wurtzite GaN alloyed with Gd at 33.3% of the cation sites, (0001) growth plane, +3% biaxial strain, one quasi-random Ga₃₂Gd₁₆N₄₈ simulation cell, free of domain walls; DFT-r2SCAN (remark: the same calculation in r2SCAN+rVV10 missed its lab check); out-of-plane d33,f of a substrate-clamped film: 9.62 pm/V
wurtzite GaN with Ca on 33.3% of the cation sites and Nb on 16.7% of the cation sites, stress-free, one quasi-random Ga24Ca16Nb8N48 cell, single domain; r2SCAN+rVV10 (remark: this method missed its lab check; functionals disagree widely); piezoelectric strain coefficient d33,f of a laterally clamped film, along c: 12.82 pm/V
polar orthorhombic (Pca21) Hf₀.₅Zr₀.₅O₂ with Gd on 6.25% of the cation sites and compensating vacancies on 1.56% of the O sites, biaxially strained (-1%) (001) film, one Hf₁₅Zr₁₅Gd₂O₆₃ special quasi-random supercell, monodomain state, direction 1 the long axis and direction 3 the polar axis, with P measured from fluorite; DFT-PBEsol (remark: not checked against measurements); out-of-plane d33,f of a substrate-clamped film: -3.11 pm/V
wurtzite Al0.67Sc0.33N with B on 16.7% of the cation sites, (0001) film at +1% biaxial strain, one quasi-random Al24Sc16B8N48 cell, single domain; DFT (LDA) (remark: the same calculation in r2SCAN+rVV10 missed its lab check); out-of-plane d33,f of a substrate-clamped film: 18.56 pm/V
polar orthorhombic (Pca21) Hf₀.₅Zr₀.₅O₂ with Cr on 18.8% of the cation sites and compensating vacancies on 4.69% of the O sites, mechanically free, single Hf₁₃Zr₁₃Cr₆O₆₁ SQS, monodomain, long axis as 1, polarization as 3, sign of P taken from the fluorite reference; DFT-r2SCAN (remark: not checked against measurements); piezoelectric strain coefficient d33,f of a laterally clamped film, along c: -8.14 pm/V
polar orthorhombic (Pca21) Hf₀.₅Zr₀.₅O₂ with Lu on 6.25% of the cation sites and compensating vacancies on 1.56% of the O sites, biaxially strained (+2%) (111) film, one Hf₁₅Zr₁₅Lu₂O₆₃ special quasi-random supercell, monodomain state, direction 1 the long axis and direction 3 the polar axis, with P measured from fluorite; DFT (LDA) (remark: not checked against measurements); out-of-plane d33,f of a substrate-clamped film: 1.02 pm/V
polar orthorhombic (Pca21) Hf₀.₅Zr₀.₅O₂ with Sc on 12.5% of the cation sites and compensating vacancies on 3.12% of the O sites, biaxially strained (0%) (111) film, one Hf₁₄Zr₁₄Sc₄O₆₂ special quasi-random supercell, monodomain state, direction 1 the long axis and direction 3 the polar axis, with P measured from fluorite; DFT-r2SCAN (remark: not checked against measurements; functionals disagree widely); out-of-plane d33,f of a substrate-clamped film: 0.76 pm/V
wurtzite AlN alloyed with In at 33.3% of the cation sites, (0001) growth plane, 0% biaxial strain, one quasi-random Al₃₂In₁₆N₄₈ simulation cell, free of domain walls; DFT (LDA) (remark: the same calculation in r2SCAN+rVV10 missed its lab check); out-of-plane d33,f of a substrate-clamped film: 4.08 pm/V